DFT results

When CsHfSb [P4/nmm] is calculated with SevenNet-l3i5 (machine-learned potential) (remark: without LO-TO splitting), the maximum zone-center phonon frequency (no LO-TO splitting) is 167 1/cm. We ran DFT-PBEsol on monoclinic RbInP (rubidium indium phosphide) [No. 12] (remark: without LO-TO splitting) and found that its maximum zone-center phonon frequency (no LO-TO splitting) is 265 1/cm. When cubic SrGeS₃ [No. 221] is calculated with DFT (LDA) (remark: without LO-TO splitting), the maximum zone-center phonon frequency (no LO-TO splitting) is 308 1/cm. When Ta5Mn4Rh [P4/mmm] is calculated with MACE-MPA-0 (machine-learned potential) (remark: without LO-TO splitting), the maximum zone-center phonon frequency (no LO-TO splitting) is 255 1/cm. When SrCaAu2In8 [Pmm2] is calculated with PET-OMat-S (machine-learned potential) (remark: without LO-TO splitting), the maximum zone-center phonon frequency (no LO-TO splitting) is 158 1/cm. When tetragonal Sn₃SeTe₂ [No. 139] (on the lattice of Pb3SeTe2) is calculated with PET-OMAD-S (machine-learned potential) (remark: without LO-TO splitting), the maximum zone-center phonon frequency (no LO-TO splitting) is 90 1/cm. We ran DFT-PBEsol on hexagonal Sn₆PdSe₂ (tin palladium selenide) [No. 189] (remark: without LO-TO splitting) and found that its maximum zone-center phonon frequency (no LO-TO splitting) is 156 1/cm. When hexagonal MoNi₃ intermetallic [No. 194] is calculated with EAM (force field) (remark: without LO-TO splitting), the maximum zone-center phonon frequency (no LO-TO splitting) is 288 1/cm. We ran PET-OMat-S (machine-learned potential) on tetragonal InZrN₂ (indium zirconium nitride) [No. 123] (remark: without LO-TO splitting) and found that its maximum zone-center phonon frequency (no LO-TO splitting) is 413 1/cm. We ran DFT-PBEsol on Sr2CoH5 [I4mm] (remark: without LO-TO splitting) and found that its maximum zone-center phonon frequency (no LO-TO splitting) is 1715 1/cm. When FeCo2Ge [P4/mmm] is calculated with MACE-MPA-0 (machine-learned potential) (remark: without LO-TO splitting), the maximum zone-center phonon frequency (no LO-TO splitting) is 263 1/cm. When Ta3VMoC5 [Cm] is calculated with PET-OMat-S (machine-learned potential) (remark: without LO-TO splitting), the maximum zone-center phonon frequency (no LO-TO splitting) is 683 1/cm.